Calculated properties

According to DFT (r2SCAN), BaSr2Au3In9 (space group Fmm2, no. 42) has an average bond length from Sr to its 16 closest atoms of 3.712 angstrom.